{"compound": "AgNiSi4", "space_group": "P4/mmm, no. 123", "system": "-3% biaxial strain in the (001) plane", "method": "DFT (PBE)", "density of states N(E) averaged over approximately E_F ± 0.2 eV [states/eV per atom]": 0.390}
{"compound": "AlGeMo", "space_group": "P3_212, no. 153", "system": "+2.4% biaxial strain in the (0001) plane", "method": "DFT (LDA)", "density of states N(E) averaged over approximately E_F ± 0.2 eV [states/eV per atom]": 0.584}
{"compound": "Ba2TiRuO6", "space_group": "P4/mmm", "method": "DFT (PBE)", "density of states N(E) averaged over approximately E_F ± 0.2 eV [states/eV per atom]": 0.382, "spin polarization near the Fermi level [%]": 18.34}
{"compound": "AgCd2Rh", "space_group": "Fm-3m, no. 225", "system": "on the lattice of AuAgCd2", "method": "DFT (PBE)", "density of states N(E) averaged over approximately E_F ± 0.2 eV [states/eV per atom]": 0.512, "Fermi-surface average of v_F [10⁵ m/s]": 6.644, "directionally averaged bare plasma frequency [eV]": 5.993, "(ρλ)_avg over directions [10⁻¹⁶ Ω m²]": 10.42}